Calculations on trigonal ordered CoNiSn0.5Ge0.5 (space group P3m1) with SevenNet-l3i5 (machine-learned potential) yield a C11 of 252.2 GPa, a C12 of 169.7 GPa, a C13 of 130.6 GPa, a C33 of 215.4 GPa and a C44 of 22.02 GPa.
Calculations on tetragonal IrNiSi2 (space group P4mm) with DFT-PBEsol (remark: doubtful: the cell is unstable against strain in DFT) yield a C11 of 182.6 GPa, a C12 of 264.5 GPa, a C13 of 164.2 GPa, a C33 of 416.4 GPa and a C44 of 118.7 GPa.
With DFT-PBE, we obtain for tetragonal WAl (space group P4/mmm) (remark: doubtful: the cell is unstable against strain in DFT) a C11 of 418.6 GPa, a C12 of 71.50 GPa, a C13 of 120.3 GPa, a C33 of 298.5 GPa and a C44 of 79.89 GPa.
With PET-OMAD-S (machine-learned potential), we obtain for WO2 (space group Pa-3) a C11 of 360.0 GPa, a C12 of 285.4 GPa and a C44 of -19.11 GPa.
With DFT-PBEsol, we obtain for TiSi2 (space group Fm-3m) (remark: doubtful: the cell is unstable against strain in DFT) a C11 of 2.86 GPa, a C12 of 142.3 GPa and a C44 of -55.35 GPa.
Calculations on Pt6Ge2Si (space group P-62m) with SevenNet-0 (machine-learned potential) yield a C11 of 187.4 GPa, a C12 of 200.9 GPa, a C13 of 162.9 GPa, a C33 of 177.6 GPa and a C44 of -16.50 GPa.
Calculations on tetragonal Mo2CuAl (space group P4/mmm) with DFT-PBE (remark: doubtful: the cell is unstable against strain in DFT) yield a C11 of 212.4 GPa, a C12 of 255.5 GPa, a C13 of 119.2 GPa, a C33 of 280.5 GPa and a C44 of 104.6 GPa.
With DFT (LDA), we obtain for Ag (space group I4/mmm) (remark: doubtful: the cell is unstable against strain in DFT) a C11 of 122.1 GPa, a C12 of 145.9 GPa, a C13 of 128.9 GPa, a C33 of 164.2 GPa and a C44 of 63.18 GPa.